Computed values

Within RPBE, a sheet of CdF2 is found to have an effective mass of electrons of 0.59 mₑ. Within r2SCAN+D3(BJ), GaBN2 [Pmm2, No. 25] (at the lattice parameters of AlBN2) is found to have an effective mass of electrons of 0.50 mₑ. Ga5AlP3As3 [Pmm2] was studied in DFT (PBEsol) (remark: doubtful), where its effective mass of electrons equals 0.16 mₑ. Within mBJ, Zn2SSe [P3m1, No. 156] (+2% (0001) biaxial strain) is found to have an effective mass of electrons of 0.24 mₑ. PbCdCs2Br6 [Fm-3m, No. 225] (+2% biaxial strain parallel to (001), zero out-of-plane strain) was studied in PBE+D3(BJ), where its effective mass of electrons equals 0.27 mₑ. Within DFT (PBEsol), Lu2Ge2O5 [P-3m1] (at 2 GPa) is found to have an effective mass of electrons of 0.34 mₑ. SnCa3I8 [P3m1, No. 156] was studied in DFT-LDA, where its effective mass of electrons equals 0.37 mₑ. Within PBE+D3(BJ), WMoSe2Te2 [P-6m2] is found to have an effective mass of electrons of 0.69 mₑ. Within DFT (PBE), ZnCd3S4 [P3m1, No. 156] (+2.4% biaxial strain parallel to (0001), zero out-of-plane strain) is found to have an effective mass of electrons of 0.12 mₑ. A sheet of BiSnSbTe4 was studied in DFT-LDA, where its effective mass of electrons equals 0.10 mₑ. matlockite-type BaFI was studied in PW91, where its effective mass of electrons equals 0.50 mₑ. Within r2SCAN+rVV10, NiPSe3 [R3, No. 146] is found to have an effective mass of electrons of 1.29 mₑ. InKTe2 [I4/mcm, No. 140] (+4.5% biaxial strain parallel to (110), zero out-of-plane strain) was studied in GLLB-SC, where its effective mass of electrons equals 0.40 mₑ. Within DFT (PBEsol), YIn3Sc4N8 [Pm, No. 6] (+1.6% biaxial strain parallel to (001), zero out-of-plane strain) is found to have an effective mass of electrons of 0.41 mₑ. SnCdCa2Cl8 [P4mm, No. 99] was studied in PBE+D3(BJ), where its effective mass of electrons equals 0.45 mₑ. Si [C2/m, No. 12] (+2.4% axial strain in the [100] direction) was studied in optB88-vdW (remark: doubtful), where its effective mass of electrons equals 0.30 mₑ. When unstrained Si (phase not stated) is measured, the electron mass is 0.19 m_e (smallest effective mass).